First-principles data

Si₀.₅Ge₀.₅(100)(2×1) with two H per dimer (one on each atom), etch step (*GeH)(*Si)2SiH + Cl2(g) → (*Si)2SiHCl + *GeHCl (Cl2 breaking the Si-Ge dimer bond), at the Si that starts bonded to H at 1.49, Si at 2.35, Si at 2.36 and Ge at 2.46 Å, whose 2.46 Å bond breaks, 1.22 nm² cell | rev-vdW-DF2//r²SCAN+rVV10 (remark: r2SCAN+rVV10 missed its lab check on barriers; a lower path may exist; for an etchant aimed at that atom, though a free one may go elsewhere; one random arrangement of the alloy; the molecule's second half may instead land elsewhere or escape) | reverse barrier 2.96 eV
GaN(10-10), with one NH2 on each top Ga and one H on each top N, etch step *Ga + *NH + HF(g) + NH3(g) → *Ga-F + *NH-H + NH3(g) (HF splitting its H-F bond over Ga and NH, with NH3 as the proton's relay), 0.99 nm² cell | RPBE//r²SCAN+rVV10 (remark: not checked against measurements; a barrierless path may exist; a higher saddle may lie on the way; other bonds change too; the saddle covers only a later part of the step; the saddle covers only part of the step) | reverse barrier from an intermediate 0.73 eV
otherwise H-terminated Ge(001)-(2×1), reaction SiH3* + H* → SiH2* + H2(g) (elimination from an adsorbed fragment; the group's H leaves with the other site's H) at neighbouring atoms of two dimers in one row (Ge-SiH3 and Ge-H), 2.56 nm² cell | RPBE//r²SCAN+rVV10 (remark: not checked against measurements) | reverse barrier from the adsorbed products 1.38 eV
Si(100)-(2×1), with one Cl on each dimer atom, etch step Cl(g) → Cl (on its neighbour Si), with none of the surface's bonds parted (the first reaction of Cl• near the Si-Si back bond of (*Si)2(*SiCl)SiCl; doped with As; As in place of a subsurface Si, two bonds from the site), 1.18 nm² cell | RPBE//r²SCAN+rVV10 (remark: r2SCAN+rVV10 missed its lab check on barriers; a lower path may exist; another bond may react more easily; semilocal DFT tends to lower or remove radicals' barriers; the etchant has already bound at the start; the product is barely a minimum; the saddle covers only part of the step; the saddle may be that of another motion) | reverse barrier 0.01 eV